[PBEsol] Ti2RhNiAg2Al2 in P4mm, No. 99: V/N = 14.9 Å3/atom
[LDA] tetragonal SrHfO3 in I4/mcm: V/N = 13.1 Å3/atom
[MACE-MPA-0 (machine-learned potential)] Co7Pd in P-6m2: V/N = 11.5 Å3/atom
[MEAM (force field)] Fe7Al in I4/mmm, No. 139, +3.6% (001) biaxial strain: V/N = 12.4 Å3/atom